Simulation summary

Crystal  Space group  Case  Method  Remark  Result
SrPtTeO6  P312  -  DFT-r2SCAN  -  formation energy from the elements -1.57 eV/atom
post-perovskite PtCaO3  -  T = 600 K  DFT-r2SCAN  -  frequency at 50% cumulative lattice thermal conductivity 108 1/cm; frequency at 90% cumulative lattice thermal conductivity 292 1/cm
Al(SO4)F  C2/c  at 300 K  DFT-r2SCAN  -  frequency at 50% cumulative lattice thermal conductivity 119 1/cm; frequency at 90% cumulative lattice thermal conductivity 380 1/cm
CaGeSe2  Pm  -  r²SCAN and r²SCAN+rVV10  -  ε(0) 30.3
La3AlO6  Cmc21  at 600 K  DFT-r2SCAN  -  lattice thermal conductivity along the a axis 1.7 W/m·K; κL along b 1.4 W/m·K; κph ∥ c 2.3 W/m·K
orthorhombic CuSr2F6  Cmce  T = 300 K  DFT-r2SCAN  -  phononic part of the thermal conductivity 2.5 W/m·K; lattice thermal conductivity without isotope scattering 2.5 W/m·K; lattice thermal conductivity κL for 100 nm grains 2.0 W/m·K; lattice contribution to the thermal diffusivity 1.0 mm²/s; CV per unit volume 2.46 MJ/(m³ K); anharmonic phonon line width in % of frequency (heat-capacity-weighted average) 5.0
orthorhombic KNiPO4·H2O  Pmn2_1  -  r²SCAN+U  -  average volume per atom 10.8 Å^3/atom
SrGeSe2  Pmc21  -  r²SCAN and r²SCAN+rVV10  signs depend on the cell's orientation  r51 4.92 pm/V; r33 4.08 pm/V; r13 1.84 pm/V; r42 0.73 pm/V; r23 -0.25 pm/V